* BaGa3Sn [I4mm, #107]: r2SCAN softest optical mode frequency at q = 0 (negative if unstable) 61.22 cm^-1
* Ga3BSb4 [P-4m2, #115]: PET-MAD-S 1.6+D3(BJ) (machine-learned potential) softest optical mode frequency at q = 0 (negative if unstable) 56.95 cm^-1
* Cd3STe2 [Imm2, #44], -3% biaxial strain in the (001) plane, other dimensions held: AM05 softest optical mode frequency at q = 0 (negative if unstable) 19.27 cm^-1
* Sc2HfP2 [Immm, #71]: r2SCAN softest optical mode frequency at q = 0 (negative if unstable) 53.84 cm^-1